First-principles data

TaSi2 (P6222), 0.2 at.% excess Ta; PBEsol + transition-state theory with r2SCAN vibrations (remark: the same calculation in r2SCAN missed its lab check on diffusion in compounds; a lower path may exist); activation energy for net-transport (non-tracer) diffusion of Ta along the c axis at 300 °C: 1.64 eV; log10 D_Ta (cm²/s) at 100 °C, ∥ c, net transport, not tracer: -27.0; log10 D_Ta (cm²/s) at 300 °C, ∥ c, net transport, not tracer: -19.3; log10 D_Ta (cm²/s) at 400 °C, ∥ c, net transport, not tracer: -17.1